Computed values

DFT-r2SCAN gives a neutral As-on-In antisite (site 1 of 4) in In4GaAsSb4 (space group R3m) (30-atom cell) a density of states within about 0.4 eV of the Fermi level of 0.103 states/eV per atom.

r2SCAN+SOC predicts that a neutral Sr-site vacancy in Sr2AuIn6 (space group P-3, no. 147) (27-atom cell) has a density of states within about 0.4 eV of the Fermi level of 0.457 states/eV per atom.

SOGGA predicts that SrZnSi (space group P63/mmc, no. 194) has a density of states within about 0.4 eV of the Fermi level of 0.305 states/eV per atom.

r2SCAN-L predicts that a Pb atom occupying an Al lattice site in Hf2ZrAl (space group P4/mmm, no. 123) (1 in 8) has a density of states within about 0.4 eV of the Fermi level of 0.882 states/eV per atom.